DFT results

formula  space group  method  refractive index n (λ → ∞)  ε∞  589 nm refractive index  long-wavelength refractive-index anisotropy  birefringence Δn at 589 nm  νd
monoclinic GdCl2F  No. 15  r2SCAN shifted to the HSE06 gap  1.75  3.06  1.77  0.057  0.060  58